First-principles data

r2SCAN-D4//ωB97X-D3(BJ) gives gaseous IrOF2 (name: difluorooxoiridium) (remark: not checked against measurements) an IE_v of 10.44 eV, an adiabatic ionisation energy of 10.30 eV, a vertical electron affinity of 1.83 eV and an EA_ad of 2.81 eV.

r2SCAN-D4//ωB97X-D3(BJ) gives gaseous WCl5(AsH3) (name: (arsine)pentachlorotungsten) (remark: not checked against measurements) an IE_v of 7.96 eV, an adiabatic ionisation energy of 7.83 eV, a vertical electron affinity of 2.79 eV, an EA_ad of 3.12 eV and an anion vertical detachment energy of 3.28 eV.

ωB97M-V//ωB97X-D3(BJ) gives gaseous ScOCl (name: chlorooxoscandium) (remark: not checked against measurements) an IE_v of 10.25 eV, an adiabatic ionisation energy of 9.61 eV, a vertical electron affinity of 1.14 eV, an EA_ad of 1.24 eV and an anion vertical detachment energy of 1.32 eV.

PBE0-D3(BJ)//ωB97X-D3(BJ) predicts that gaseous CFCl3 (name: trichlorofluoromethane) has an IE_v of 11.33 eV.

PBE0-D3(BJ)//ωB97X-D3(BJ) predicts that gaseous AlMe2(O2CH) (name: (formato)dimethylaluminium) (remark: not checked against measurements) has an IE_v of 9.71 eV and an adiabatic ionisation energy of 8.96 eV.

B2GP-PLYP-D3(BJ)//ωB97X-D3(BJ) gives gaseous AlMe3(py) (name: trimethyl(pyridine)aluminium) (remark: not checked against measurements) an IE_v of 8.53 eV, an adiabatic ionisation energy of 7.49 eV, a vertical electron affinity of 0.22 eV, an EA_ad of 0.68 eV and an anion vertical detachment energy of 0.90 eV.

ωB97M-V//ωB97X-D3(BJ) gives gaseous NiBr(NH2) (name: amidobromonickel) (remark: not checked against measurements; spin-contaminated; lacks the spin-orbit correction) an IE_v of 9.64 eV.

PBE0-D3(BJ)//ωB97X-D3(BJ) gives gaseous CoCl(OH) (name: chloro(hydroxo)cobalt) (remark: not checked against measurements) an IE_v of 9.96 eV, an adiabatic ionisation energy of 9.80 eV, a vertical electron affinity of 1.59 eV, an EA_ad of 1.79 eV and an anion vertical detachment energy of 1.99 eV.

r2SCAN-D4//ωB97X-D3(BJ) gives gaseous FeO (name: iron monoxide) (remark: the double hybrid and the other functionals disagree) an IE_v of 8.70 eV and an adiabatic ionisation energy of 8.70 eV.

r2SCAN-D4//ωB97X-D3(BJ) gives gaseous Pt(OH) (name: hydroxoplatinum) (remark: not checked against measurements) an IE_v of 9.38 eV, an adiabatic ionisation energy of 9.31 eV, a vertical electron affinity of 1.74 eV, an EA_ad of 1.76 eV and an anion vertical detachment energy of 1.82 eV.

CCSD(T)//ωB97X-D3(BJ) gives gaseous ZnEt(OSiH3) (name: ethyl(siloxo)zinc) (remark: not checked against measurements) an IE_v of 10.26 eV, an adiabatic ionisation energy of 9.54 eV, an EA_ad of 0.10 eV and an anion vertical detachment energy of 1.15 eV.

B2GP-PLYP-D3(BJ)//ωB97X-D3(BJ) gives gaseous ZnMe(OtBu) (name: (tert-butoxo)(methyl)zinc) (remark: not checked against measurements) an IE_v of 9.22 eV and an adiabatic ionisation energy of 8.80 eV.